Computed values

| compound | space group | case | functional | remark | number of vacant Mg sites left | number of vacant O sites left | number of atoms left out of place (interstitial, shifted or on another element's site) | number of atoms that took a like atom's site | final distance of the struck atom from its site [Å] |
|---|---|---|---|---|---|---|---|---|---|
| cubic MgO | Fm-3m | PKA on the Mg sublattice, bonded to 6 O, 184-atom cell at 0 K, kicked along [-1 -0.88 -0.23], 42° from pointing at a bonded neighbour, on a line that passes 0.6 Å from the Mg atom 2.9 Å ahead, one trajectory after a recoil of 74 eV | r2SCAN molecular dynamics | may depend on the cell's size, as an interstitial ended nearer an image of its vacancy | 1 | 0.00 | 1 | 2 | 2.9 |